First-principles data

- NF3 on an otherwise clean Ni(111) surface, molecular adsorbate, areal density 1.20 nm⁻²: rev-vdW-DF2 (remark: at best metastable, as a reacted form is lower in r2SCAN+rVV10) shortest bond from adsorbate N to surface Ni 1.87 Å